DFT results

MoF5(ads) on Mo(321); rev-vdW-DF2 (remark: some starts fell apart, so it may be short-lived); shortest Mo_ads–Mo_surf distance 2.79 Å; d(F_ads–Mo_surf), shortest 2.02 Å; length of the longest Mo-F bond within the adsorbed species 2.16 Å
electron-induced heterolytic cleavage OsOCl2 → OsOCl⁺ + Cl⁻ in the gas phase; PBE0-D3(BJ)//ωB97X-D3(BJ) (remark: not checked against measurements; a ground state's spin is unsure); thermodynamic threshold energy at 0 K 9.55 eV
TiSi2 in Fddd, cleavage on the (010) plane, C54 structure, axes b < a < c, cut between atomic planes 1.20 Å apart, with Ti and Si outermost on both sides; r2SCAN+rVV10 on r2SCAN geometries (remark: not checked against measurements); relaxed cleavage energy (sum over both faces, 1×1 cell) 4.79 J m⁻²; rigid decohesion energy (sum over both surfaces, no relaxation) 5.07 J m⁻²; ideal cleavage strength (rigid separation, estimated at the opening where the r2SCAN stress peaks) 33.6 GPa
clean (110) facet of W, (dimethylamino)dimethyl(octyl)silane adsorbed, 1.48 nm² cell; transition-state theory on r2SCAN+rVV10 (remark: crowded by its periodic images); Arrhenius activation energy of molecular desorption at 250 °C 2.29 eV; lg(A/s⁻¹) for desorption of the undissociated molecule, T = 250 °C 21.6; log10 of the first-order rate constant for molecular desorption in s⁻¹ at 150 °C -5.8; log10 of the first-order rate constant for molecular desorption in s⁻¹ at 250 °C -0.5; log10 of the first-order rate constant for molecular desorption in s⁻¹ at 350 °C 3.0; log10 of the first-order rate constant for molecular desorption in s⁻¹ at 450 °C 5.5
La,Ga-codoped polar orthorhombic (Pca2_1) Hf0.5Zr0.5O2 with La on 3.12% and Ga on 3.12% of the cation sites and compensating vacancies on 1.56% of the O sites, stress-free, one quasi-random Hf15Zr15LaGaO63 cell, uniform polarization reversal with the polar and spacer layers swapping roles; r²SCAN (remark: the same calculation in r2SCAN+rVV10 missed its lab check; another path to the same state is lower; real films switch at far lower fields); forward intrinsic coercive field (maximum-slope estimate from the switching path) 9.7 MV/cm; intrinsic coercive field from max. dE/dP along the path, backward switching 10.3 MV/cm
Mg at the coincidence interface of Mo(110) with Ti-terminated TiN(111), one solute atom per 0.98 nm², matched at 14:13 surface cells, rotated by 0.8°, TiN strained by 0.2% and -2.7%; r²SCAN (remark: not checked against measurements; an idealized interface, with no sites tried inside the TiN); free-surface segregation energy, solute on the TiN fracture surface, referenced to a substitutional site in bulk molybdenum (negative if bound) -1.06 eV
GaSb in F-43m, substitutional Si on the Ga sublattice at an anti-phase boundary on (110), charge +1; r2SCAN (VASP); QTAIM charge of Si in the site adjacent to the fault plane 0.1 e; minimum Si–Ga separation for the site nearest the fault plane 2.458 Å; off-center displacement of Si at the site closest to the fault plane 0.04 Å; net atomic charge of Si from Bader analysis, far from the fault 0.2 e; smallest silicon–antimony separation well away from the fault 2.623 Å; distance of the Si atom from its ideal site in the bulk-like region far from the fault 0.01 Å
gaseous SnF4(OH2), name: aquatetrafluorotin; ωB97M-V//ωB97X-D3(BJ) (remark: DFT may falsely share the charge between the ion's pieces); cation relaxation energy, E(relaxed) − E(at neutral geometry), for a cation in loosely bound fragments -1.91 eV
clean (0001) facet of Ru, reaction Ru(C6H6)(chd) → C12H13Ru* + H* (by C-H scission; Ru(C6H6)(chd) = (benzene)(1,3-cyclohexadiene)ruthenium) at a full inhibitor layer of (dimethylamino)trimethylsilane (bound by SiMe3(NMe2) → SiC5H14N* + ½ H2; 1.9 per nm²), 1.57 nm² cell, gas at 10 Pa; transition-state theory on rev-vdW-DF2//r2SCAN+rVV10 (remark: not checked against measurements; the inhibitors move aside, over an unknown barrier; with estimated vibrations); common logarithm of the forward reaction rate coefficient (per second, from the adsorbed state) at 250 °C 10.9; log10 k_r (reverse reaction, k_r in s⁻¹) at 250 °C 7.3; log10 γ (γ = reaction probability per collision) at 250 °C -2.9
CH3NCH(a) → CH2NCH(a) + H(a) on IrAl(110)-Al/Ir; rev-vdW-DF2 (remark: this method missed its lab check); energy barrier for the surface reaction from the adsorbed initial state 1.09 eV
a-SiO2 surface with an areal OH density of 4.1 × 10¹⁴ cm⁻², reaction O-H* + Si2H6 → O-SiH2(SiH3)* + H2 (first ligand exchange), 1.45 nm² cell; HSE06-D3(BJ)//r2SCAN+rVV10 with a ωB97M-V cluster correction (remark: not checked against measurements; one patch of a glass that a learned potential made); pre-reaction adsorption energy (negative = energetically favorable) -0.63 eV; final-state energy with the by-product desorbed, referenced to the isolated reactants -1.08 eV; relative energy of the adsorbed product state before desorption (separated reactants = 0) -1.13 eV; energy of desorption of the volatile reaction product 0.05 eV
low-density amorphous InGaZnO4 (5.53 g/cm³), Zn atom (bonded to 4 O; 3.53 Å from the defect) at an O vacancy (charge +2; the missing O was bonded to 1 In, 1 Ga and 1 Zn; nearest metals Zn at 2.4 Å, In at 2.5 Å, Ga at 2.7 Å, Zn at 3.0 Å and In at 3.2 Å); LAK on r2SCAN geometries (remark: such values missed their lab check; a learned potential made the glass); electric quadrupole interaction constant C_Q(⁶⁷Zn) 29.3 MHz